Calculated properties

[r2SCAN] cubic gallium monophosphide, P_Ga, charge 0 (remark: such values missed their lab check, which had only other elements): initial-state Ga 2p core-level binding-energy shift relative to the perfect crystal, averaged over 3 atoms 4.3 Å from the defect center = -0.29 eV
[r2SCAN] wurtzite gallium mononitride, nearest-neighbor O_N–F_i pair, charge 0 (remark: such values missed their lab check, which had only other elements): initial-state Ga 2p core-level binding-energy shift relative to the perfect crystal, averaged over 2 atoms 1.9 Å from the defect center = 0.25 eV, Ga 2p binding energy shift relative to defect-free bulk in the initial-state approximation (single atom 2.1 Å from the defect centre) = 0.43 eV, Ga 2p binding energy shift relative to defect-free bulk in the initial-state approximation (single atom 2.9 Å from the defect centre) = 0.05 eV, initial-state Ga 2p core-level binding-energy shift relative to the perfect crystal, averaged over 2 atoms 3.1 Å from the defect center = -0.10 eV, Ga 2p binding energy shift relative to defect-free bulk in the initial-state approximation (single atom 3.2 Å from the defect centre) = -0.01 eV, Ga 2p binding energy shift relative to defect-free bulk in the initial-state approximation (single atom 3.6 Å from the defect centre) = 0.01 eV
[r2SCAN] ZB gallium monoarsenide, Cu_Ga, charge -2 (remark: such values missed their lab check, which had only other elements; one k-point can split like atoms by about 0.3 eV): initial-state Ga 2p core-level binding-energy shift relative to the perfect crystal, averaged over 11 atoms 4.0 Å from the defect center = -0.56 eV
[r2SCAN] monoclinic gallium sesquioxide, Cd_Ga, charge -1, on the Ga site with 6 O at 1.94 to 2.07 Å (remark: such values missed their lab check, which had only other elements): initial-state Ga 2p core-level binding-energy shift relative to the perfect crystal, averaged over 2 atoms 3.1 Å from the defect center = -0.51 eV, initial-state Ga 2p core-level binding-energy shift relative to the perfect crystal, averaged over 3 atoms 3.2 Å from the defect center = -0.42 eV, initial-state Ga 2p core-level binding-energy shift relative to the perfect crystal, averaged over 2 atoms 3.3 Å from the defect center = -0.37 eV, Ga 2p binding energy shift relative to defect-free bulk in the initial-state approximation (single atom 3.4 Å from the defect centre) = -0.46 eV
[r2SCAN] indium gallium zinc oxide (InGaZnO4) (space group P2/m, no. 10), Vac_O, Ga and Zn ordered in rows, charge +2, on the O site with 1 Ga at 1.94 Å and 3 In at 2.21 to 2.23 Å (remark: such values missed their lab check, which had only other elements): Ga 2p binding energy shift relative to defect-free bulk in the initial-state approximation (single atom 2.2 Å from the defect centre) = 0.79 eV, In 3d binding energy shift relative to defect-free bulk in the initial-state approximation (single atom 2.3 Å from the defect centre) = 0.88 eV, initial-state In 3d core-level binding-energy shift relative to the perfect crystal, averaged over 2 atoms 2.4 Å from the defect center = 0.99 eV, Ga 2p binding energy shift relative to defect-free bulk in the initial-state approximation (single atom 5.1 Å from the defect centre) = 0.88 eV